DFT results

compound	case	method	density of states N(E) averaged over approximately EF ± 0.2 eV [states/eV per atom]
NbS2 (niobium sulfide)	two-dimensional crystal, on the lattice of VS2	GGA-PBEsol	0.807